| Formula | Space group | Case | Method | Remark | Result |
|---|---|---|---|---|---|
| Ti4PtS10 | C2/m | +1% biaxial strain in the (001) plane | vdW-DF-C09 | doubtful: the gap is so narrow that the bands may be crossed or inverted | calculated smallest valence-to-conduction band gap at the same k-point 0.313 eV |
| TiCoCu | I4mm | +2.4% biaxial strain in the (001) plane | PBEsol | - | DOS near EF (about ±0.2 eV) 0.797 states/eV per atom; mean Fermi velocity ⟨vF⟩ 2.018 10⁵ m/s; DOS spin polarization near EF -16.68 %; maximum site-projected spin moment 0.538 μ_B; average in-plane normal stress (+ tensile, − compressive) 5.740 GPa |
| monoclinic HfN4VZr2 | Cm, no. 8 | uniaxial strain ε = -1.5% along [100] | PBEsol | - | maximum first-shell N–neighbour separation r_max 2.294 Å; mean lateral strain ε_lat 0.415 % |
| Sc4RuNi2Zn | R-3m | - | SevenNet-0 (machine-learned potential) | - | C44 20.60 GPa; ν_VRH 0.404; longitudinal sound speed in the polycrystalline material 4.421 km s⁻¹; S-wave velocity of the polycrystalline material 1.777 km s⁻¹; Debye temperature derived from elastic moduli 233.6 K |
| Ti3ZrS3Se5 | Cm | at 2 GPa | rev-vdW-DF2 | - | cell volume per atom 20 Å^3/atom |
| rhombohedral HS2Sb | R3m, no. 160 | - | HSE12s+SOC | - | calculated E_gap 0.0 eV |
| rhombohedral C5CrMo2Zr2 | R3m, no. 160 | uniaxial strain ε = -2% along [0001] | HSE06 | - | DOS spin polarization near EF -9.61 %; maximum site-projected spin moment 2.413 μ_B |
| Co3Ni5Sn4 | P3m1 | - | LDA | doubtful | total magnetic moment per atom 0.1 μB/atom |
| C11H20N2O3 | P1 | at 2 GPa | HSE06+D3(BJ) | - | calculated smallest valence-to-conduction band gap at the same k-point 6.429 eV |
| monoclinic GeHfO8Si2 | Pm, no. 6 | - | PBEsol | - | ΔEf -2.7 eV per atom |
| monoclinic AlNbO4 | - | +1.5% uniaxial deformation along [010], cell otherwise fixed | PBEsol | doubtful | me* 1.30 m₀ |
| rhombohedral Mg2O6SrU | R-3, no. 148 | - | PBEsol+U+D4 | without LO-TO splitting | highest phonon wavenumber at q = 0 (without LO–TO splitting) 746 cm-1 |